Calculated properties

| Formula | Space group | System | Method | Remark | E_form [eV] |
|---|---|---|---|---|---|
| Ti7Bi | I4/mmm | neutral Ti vacancy (next to 2 Bi and 10 Ti), 32-atom cell, Bi-rich | PBEsol | - | 1.74 |
| Ba2CuSn3 | Fmmm | neutral Cu vacancy, 24-atom cell, from the pure elements | PET-OMat-S (machine-learned potential) | - | 0.37 |
| ilmenite CdSnO3 | R-3 | neutral Cd interstitial, 40-atom cell, from the pure elements | HSE06 | doubtful: it includes the strain energy of another functional's geometry | 3.90 |
| Rb2ZnGe | Cmcm | neutral Li interstitial, 32-atom cell, from the pure elements | N12 | doubtful: it includes the strain energy of another functional's geometry | 1.08 |
| tetragonal ordered NbNiGe0.5Si0.5 | P4mm | V(Nb)^{0} defect (next to 1 Ge, 4 Nb, 4 Ni and 4 Si), 24-atom cell, from the pure elements | SCAN+rVV10 | doubtful: it includes the strain energy of another functional's geometry | 3.47 |
| tetragonal Ni4AgAl5 | P4/mmm | V(Ag)^{0} defect, 40-atom cell, from the pure elements | r2SCAN | - | 0.51 |
| hexagonal ordered W0.5Mo0.5Se2 | P-6m2 | Mo(i)^{0} defect, 24-atom cell, from the pure elements | r²SCAN+rVV10 | - | 4.04 |
| monoclinic Sb2STe2 | Cm | V(Sb)^{0} defect (site 4 of 4), 30-atom cell, from the pure elements | rev-vdW-DF2 | - | 1.82 |
| Hf2Nb2CN3 | P4/mmm | neutral Hf vacancy (next to 2 C and 4 N), 32-atom cell, from the pure elements | MACE-MPA-0 (machine-learned potential) | - | 3.27 |
| trigonal ordered Hf0.2Ti0.8Te2 | P-3m1 | V(Ti)^{0} defect (site 1 of 2), 45-atom cell, from the pure elements | rVV10 | - | 3.39 |
| cubic RuCoGa2 | Fm-3m | Ru(Ga)^{0} defect, 32-atom cell, from the pure elements | PBEsol | - | 1.73 |
| orthorhombic Hf3Pd4Bi2Sb2 | Fmm2 | V(Pd)^{0} defect, 33-atom cell, from the pure elements | HSE06 | doubtful: it includes the strain energy of another functional's geometry | 2.33 |
| tetragonal Ti3Nb2CN4 | I4mm | V(C)^{0} defect, 50-atom cell, from the pure elements | r2SCAN | - | 0.45 |
| orthorhombic MnFe14Ge | Cmmm | V(Fe)^{0} defect (site 3 of 6), 32-atom cell, from the pure elements | r2SCAN | - | 1.34 |
| ScIrAu2 | P4/mmm | neutral Ir-on-Au antisite, 32-atom cell, from the pure elements | HSE06 | doubtful: it includes the strain energy of another functional's geometry | -0.11 |
| monoclinic InGa2P3 | P2 | Ga(P)^{0} defect (next to 2 Ga and 2 In), 24-atom cell, from the pure elements | PET-OMat-S (machine-learned potential) | - | 2.03 |
| monoclinic ordered In0.2Al0.8As0.4Sb0.6 | Cm | In(As)^{0} defect (site 2 of 2), 30-atom cell, from the pure elements | r2SCAN | - | 3.00 |
| orthorhombic BaY2O4 | Cmcm | H(i)^{0} defect, 28-atom cell, from the pure elements | r2SCAN | - | 2.57 |
| orthorhombic ScTi3 | Pmmn | Sc(Ti)^{0} defect (site 1 of 2), 32-atom cell, Ti-rich | r²SCAN+D3(BJ)-ATM | - | 0.02 |
| cubic Ir3InB | Pm-3m | V(B)^{0} defect, 40-atom cell, from the pure elements | PBEsol | - | 0.17 |
| hexagonal Ti2RuAl3 | P6_3/mmc | H(i)^{0} defect, 36-atom cell, from the pure elements | LDA | doubtful: it includes the strain energy of another functional's geometry | -0.55 |
| tetragonal Ca2Ni3GaGe4 | P-4m2 | V(Ni)^{0} defect (5-fold site), 30-atom cell, from the pure elements | r2SCAN | - | 1.08 |
| tetragonal Ba2Cu4SnSb3 | P-4m2 | V(Cu)^{0} defect (site 1 of 3), 30-atom cell, from the pure elements | BEEF-vdW | doubtful: it includes the strain energy of another functional's geometry | 0.27 |
| Au4InBiSb2 | I4/mmm | neutral Sb vacancy, 32-atom cell, from the pure elements | PBEsol | - | 1.15 |